Calculated properties

Task: estimate the ωB97X-D3(BJ) result for the activated complex through which IrCl(CO)3 and SiH2Cl2 exchange ligands in the gas phase to form IrH(CO)3 and SiHCl3 (singlet path, step 1 of 2).
Answer: length of the Ir–Cl bond that is cleaved in the reaction 2.37 angstrom, Ir-Cl Mayer bond order (bond broken by the reaction) 0.71, length of the Si–H bond that is cleaved in the reaction 1.54 angstrom, Si-H Mayer bond order (bond broken by the reaction) 0.81, distance between the Ir and H atoms that become bonded in the reaction 1.88 angstrom and Mayer bond order of the Ir–H bond formed in the reaction 0.14